Q: What does scalar-relativistic r2SCAN give for an isolated pair of neutral Zn and Y atoms (lowest electronic state found, positive if the Y end is positive)?
A: The dipole moment with the atoms 0.25 Å apart is -1.33 D, the dipole moment with the atoms 0.3 Å apart is 2.15 D, the dipole moment with the atoms 0.35 Å apart is 4.32 D, the dipole moment with the atoms 0.4 Å apart is -0.93 D, the dipole moment with the atoms 0.45 Å apart is 3.38 D and the dipole moment with the atoms 0.5 Å apart is 2.65 D.

Task: estimate the r2SCAN+rVV10 result for a C atom (in C6H15O3Si; bonded to 2 H, O and C; one of 3 alike) of the adsorbed product of the step N-H* + Si(OEt)4 → N-Si(OEt)3* + EtOH on β-Si3N4 (0001) with surface densities of 6.0 nm⁻² for NH2 and 6.0 nm⁻² for NH (adsorption density 0.67 nm⁻²) (remark: the product may have lower forms).
Answer: smallest bonded C–H distance 1.09 angstrom, C-H bond length (max) 1.10 angstrom, interatomic distance between bonded C and O atoms 1.42 angstrom, d(C–C) 1.52 angstrom and height above the topmost non-hydrogen atom of the adsorbate-free surface 2.5 angstrom

Q: What does r2SCAN+rVV10 give for a stack of α-In2Se3-type In2S3 (fourfold side down), α-In2Se3-type In2S3 (fourfold side down) and α-In2Se3-type In2S3 (fourfold side up) (bottom to top) in AbBcA BaAcB AcBbA stacking (sites lettered from the bottom, anions in capitals) (remark: not checked against measurements; rough, as the gap is nearly or fully closed)?
A: The interlayer binding energy E_b per interface is 16.04 meV Å⁻², the ΔV (top vacuum − bottom vacuum) is -1432.1 mV and the vertical 2D polarization (up is positive) is -12.68 pC/m.

Q: What does unimolecular rate theory on r2SCAN-D4//PBE0-D3(BJ) give for gaseous AlBrI2 (10 Pa in 100 Pa N2) (remark: the same calculation in ωB97M-V missed its lab check on main-group rates)?
A: The upper bound on the total one-step unimolecular decomposition rate constant, as log10(k/s⁻¹), at 100 °C is -29.7, the upper bound on the total one-step unimolecular decomposition rate constant, as log10(k/s⁻¹), at 200 °C is -20.8, the upper bound on the total one-step unimolecular decomposition rate constant, as log10(k/s⁻¹), at 300 °C is -15.1 and the upper bound on the total one-step unimolecular decomposition rate constant, as log10(k/s⁻¹), at 400 °C is -11.2.

Q: What does r²SCAN give for C on Si's site next to interstitial O in α-quartz SiO2 (P3221) (in its lowest form at each charge) (remark: the supercell may bias an open shell's anisotropy; not checked against measurements)?
A: The slope of defect formation energy vs. (001) biaxial tensile strain, charge state +1, Fermi level at VBM is 18 meV/%, the strain derivative of the defect formation energy for uniaxial stress along [100] (tensile strain positive), charge state +1, E_F at the VBM, minimum over defect orientations is -23 meV/% and the strain coefficient of the formation energy (tension positive) for uniaxial loading along [100] with free lateral relaxation, most positive over orientations, charge +1, Fermi level at E_V is 66 meV/%.

Q: What does rev-vdW-DF2 give for dissociation of adsorbed CHNH into CNH* and H* on Si-terminated Mo5Si3(110) (remark: this method missed its lab check; the barrier may be too low, as DFT didn't follow the whole path; a much lower path may exist)?
A: The E_a from the adsorbed reactant is 1.30 eV.

Q: What does rev-vdW-DF2 give for the bond-breaking step that turns adsorbed CHCCHCC into adsorbed CCCHCC plus hydrogen adatom on Al/Co-terminated CoAl(110)?
A: The TS C···H distance (bond cleavage) is 1.60 angstrom, the imaginary frequency of the transition state (magnitude, rigid slab) is 778 cm-1, the net atomic Bader charges summed over the adsorbate in the transition state is -2.31 e and the zero-point energy correction to the forward activation energy is -0.15 eV.

Task: estimate the r²SCAN result for the point defect Ir_In in bixbyite indium sesquioxide (lowest-energy structure taken separately for each charge) (remark: the supercell may bias an open shell's anisotropy; not checked against measurements).
Answer: lowest principal value of the defect elastic dipole, q = +2, Fermi energy at the valence-band maximum (expansion positive) -4.9 eV, P_2 (principal elastic dipole components ordered P_1 ≤ P_2 ≤ P_3, positive = expansive), q = +2, E_F = E_VBM -2.9 eV and highest principal component of the elastic dipole tensor, P_max (charge state +2, Fermi level at the valence band maximum, positive for expansion of the host) -1.4 eV

Q: What does detailed balance with unit sticking on rev-vdW-DF2 give for Mo(110) with adsorbed MoO2Cl (remark: this method missed its lab check on binding energies; some starts fell apart, so it may be short-lived)?
A: The common logarithm of the desorption rate coefficient k_des in s⁻¹ at 200 °C is -39.2, the common logarithm of the desorption rate coefficient k_des in s⁻¹ at 300 °C is -29.1 and the common logarithm of the desorption rate coefficient k_des in s⁻¹ at 400 °C is -22.0.

Q: What does optB88-vdW//rev-vdW-DF2 give for the BHN(C(CH3)(NCH(CH3)2))(CH(CH3)2) adsorbate on the (111) face of copper (remark: the same calculation in rev-vdW-DF2 missed its lab check)?
A: The ΔE_f [BH3(g)/NH3(g)/CH4(g)/H2(g) reference] is 4.58 eV.

Task: estimate the DFT-LDA result for Sc-doped wurtzite GaN with Sc on 29.2% of cation sites (fully relaxed, single Ga34Sc14N48 SQS) (remark: the same calculation in r2SCAN+rVV10 missed its lab check).
Answer: optical dielectric constant normal to the c-axis 6.10 and out-of-plane optical dielectric constant (parallel to c) 6.28

Q: What does r2SCAN+rVV10 give for an F atom (bonded to Mo, and to Al of the surface; F-Mo 2.26 Å, F-surface Al 1.81 Å; one of 2 alike) of intact adsorbed MoF6 on bare RuAl(110) surface (adsorption density 1.00 nm⁻²) (remark: partly dissociated, with a bond stretched by over 18%; at best metastable, as a reacted form is lower)?
A: The height above the topmost non-hydrogen atom of the adsorbate-free surface is 1.8 angstrom.

Q: What does HSE06 on r2SCAN geometries give for a Ga atom (bonded to 4 O; to 5 O without the defect; 2.57 Å from the defect) at an O vacancy holding two H (charge +2; as one H on metal and a hydroxyl; the missing O was bonded to 1 In and 2 Ga; nearest metals In at 2.0 Å, Ga at 2.2 Å, Ga at 2.2 Å, Ga at 3.2 Å and In at 3.3 Å) in a-InGaO (In:Ga = 1:1) (remark: such values missed their lab check; a learned potential made the glass; the structure isn't a minimum in HSE06)?
A: The ⁷¹Ga C_Q is 28.5 MHz.

Q: What does LC-ωPBE-D3(BJ)/SMD//B3LYP-D4 with no outer waters give for the aqueous conversion of [TeO2(OH)4]²⁻ (octahedral, singlet) to [TeO4]²⁻ (tetrahedral, singlet) (stoichiometry completed with H₂O(l)) (remark: not checked against measurements)?
A: The standard-state Gibbs free energy change (25 °C) is -13.5 kJ/mol.

Q: What does GGA-PBEsol give for P21/c ZrO2 co-doped with 12.5% Ga on the cation sublattice and 6.25% F on the anion sublattice (fully relaxed, single Zr28Ga4O60F4 SQS) (remark: not checked against measurements)?
A: The total energy difference with respect to the polar Pca2_1 polymorph is -41.7 meV per formula unit.

Q: What does r2SCAN ΔSCF on r2SCAN+rVV10 geometries give for an O atom (in CH3O3S; bonded to S, and to La of the surface; accepting an H bond from O) of the adsorbed product of the step OH* + MeSO3H → O3SMe* + H2O on hydroxylated hexagonal La2O3(0001) (10.0 OH/nm²) (adsorption density 0.83 nm⁻²) (remark: its lab check passed, but had no case like this; one of several forms of this termination; the surface is metastable, as it has a lower form; the product may have lower forms; a little less sure, as it converged slowly)?
A: The O 1s BE (vs. E_vac of the adsorbate-free surface, one-point calibration to experiment) is 536.13 eV.

Q: What does transition-state theory on rev-vdW-DF2//r2SCAN+rVV10 give for the reaction Si (second layer) + Ge (top layer) → Si (top layer) + Ge (second layer) (direct exchange between the top two layers; the two bonded atoms swap places directly, with no adatom or vacancy to help) on H-covered Ge(001)-2×1 (2.56 nm² cell) (remark: not checked against measurements)?
A: The decadic logarithm of the kinetic constant for passing over the barrier, k in s⁻¹, at 300 °C is -7.7, the decadic logarithm of the kinetic constant for passing over the barrier, k in s⁻¹, at 400 °C is -4.4 and the decadic logarithm of the kinetic constant for passing over the barrier, k in s⁻¹, at 500 °C is -2.0.

Q: What does binary-encounter-Bethe (BEB) theory on Hartree-Fock orbitals with an ωB97M-V threshold give for gaseous MoMe3 (name: trimethylmolybdenum) (remark: not checked against measurements; Hartree-Fock's electronic state may differ from DFT's)?
A: The peak electron-impact TICS is 14.8 Å² and the electron energy E_max at peak ionization cross section is 70 eV.

Q: What does HSE give for an added N atom (bonded to 1 O at 1.54 Å, 1 Al at 1.87 Å, 1 Ga at 2.04 Å and 1 In at 2.27 Å; 0.1 Å into the amorphous InGaZnO4 from the interface) at an O vacancy with added N (charge +1; 0.1 Å into the amorphous InGaZnO4 from the interface) in a stack of bilayer of a-Al2O3 on top of a-InGaZnO4 (remark: one small model of the interface; includes a wider rearrangement of the stack)?
A: The nitrogen partial atomic charge (IAO scheme, ground state) is -0.60 e.

Q: What does PBE0-D3(BJ) give for the gas-phase reaction Si2Cl6 → Si(SiCl3)Cl2 + Cl?
A: The enthalpy of bond dissociation at 298 K is 436.8 kJ/mol and the ΔS(298 K, 1 bar) for the reaction is 158 J/(mol K).

Task: estimate the rev-vdW-DF2 result for Ru(cyclo[CCHCHCHCHCH])(chd) adsorbed on Ru(0001) (chd: 1,3-cyclohexadiene).
Answer: minimum Ru-Ru bond length between adsorbate and surface 2.50 angstrom, shortest C–Ru bond length between adsorbate and surface 2.15 angstrom, longest ruthenium-carbon bond length in the adsorbate 2.22 angstrom and largest C-C bond length inside the adsorbate 1.54 angstrom

Task: estimate the HSE06 on r2SCAN geometries result for an O atom (bonded to 1 In and 2 Zn at 1.91 to 2.16 Å) in a-InZnO (In:Zn = 1:1) (melt-quench model no. 4, without defects) (remark: such values missed their lab check; a learned potential made the glass).
Answer: ¹⁷O NMR quadrupolar coupling parameter C_Q 4.05 MHz

Q: What does r2SCAN+rVV10 give for antipolar orthorhombic HfO2 (space group Pbca) with substitutional tin at 6.25% of cation sites and charge-uncompensated vacancies at 1.56% of O sites (fully relaxed, single Hf30Sn2O63 SQS)?
A: The mean net Bader charge of Sn is 2.04 e, the mean net Bader charge of Hf is 2.73 e and the mean net Bader charge of O is -1.36 e.

Q: What does r2SCAN + Boltzmann transport give for D019 Al3Y(0001) with a flat, clean surface (137 Å² surface cell) (remark: this method missed its lab check on pure metals)?
A: The complement of the specularity parameter, 1 - p (0 for specular scattering) is 0.336, the surface-scattering contribution to the resistivity–thickness product per surface, thick-film limit is 20.14 μΩ cm nm, the complement of the specularity parameter, 1 - p, before structural relaxation (0 for specular scattering) is 0.325 and the (ρ − ρ_bulk)·d per surface of a thick film in the fully diffuse limit is 59.98 μΩ cm nm.